Q: What does r²SCAN+rVV10 give for the AgCd2InS4 (001) surface (space group Cm, No. 8)?
A: The surface formation energy is 0.53 J/m².

Q: What does r²SCAN+rVV10 give for the Ga2AlAsSe3 (310) surface (space group Cm, No. 8)?
A: The surface formation energy is 0.70 J/m².

Q: What does r²SCAN+rVV10 give for the BaSeF (310) surface (space group Cmce, No. 64)?
A: The surface formation energy is 0.54 J/m².

Q: What does r2SCAN give for the ThNi5P2 (110) surface (space group Immm, No. 71) (nonmagnetic calculation)?
A: The surface formation energy is 1.58 J/m².

Task: estimate the r²SCAN+rVV10 result for the Li2TeS3 (012) surface (space group P21/c, No. 14).
Answer: surface formation energy 0.35 J/m²

Q: What does r2SCAN give for the PdGa2 (311) surface (space group Fm-3m, No. 225)?
A: The surface formation energy is 0.93 J/m².

Task: estimate the r2SCAN result for the (101) surface of PbTi3O7 (space group P21/m).
Answer: surface formation energy 0.72 J/m²

Task: estimate the r2SCAN result for the (010) surface of high-temperature clinoenstatite (MgSiO3) (space group C2/c).
Answer: surface formation energy 1.27 J/m²

Q: What does r2SCAN give for the Be2Ge2As3P (001) surface (space group C2, No. 5)?
A: The surface formation energy is 0.99 J/m².

Task: estimate the r²SCAN+U result for the NiTeO4 (10-1) surface (space group P21/c, No. 14).
Answer: surface formation energy 1.14 J/m²

Task: estimate the r²SCAN+rVV10 result for the Sn3S4 (10-1) surface (space group C2/m, No. 12).
Answer: surface formation energy 0.30 J/m²

Task: estimate the r2SCAN result for the CaAg2SnS4 (001) surface (space group P-42m, No. 111) (remark: may be polar).
Answer: surface formation energy 0.88 J/m²